Calculated properties

lithium disulfide (P42/mnm)
functional: r2SCAN
mh* (ab plane): 0.67 m_e

Cs2Fe2Br7 (cesium iron bromide) (Cm)
functional: r2SCAN+U+rVV10
m* of holes at 4° from the c-axis: 42 m_e